Calculated properties

A complex of a calcium atom occupying a gallium lattice site and an arsenic atom occupying a nitrogen lattice site in wurtzite gallium nitride (charge 0, spin 1/2, about C3v symmetry, nucleus: Ga with 4 N at 1.96 to 1.97 Å, 3.12 Å from the atom with the most spin) was studied in HSE, where its ⁶⁹Ga quadrupolar coupling constant C$_Q$ equals 1.33 MHz, its asymmetry parameter η equals 0.00, its ∫(ρ↑ − ρ↓) dV over the atom's Voronoi cell equals 0.003 electrons, its local s-channel spin population (PAW-sphere projection) equals -0.001 electrons, its spin-up minus spin-down p occupation in the atom's PAW sphere equals -0.004 electrons and its integrated d spin density inside the atomic PAW sphere equals 0.001 electrons.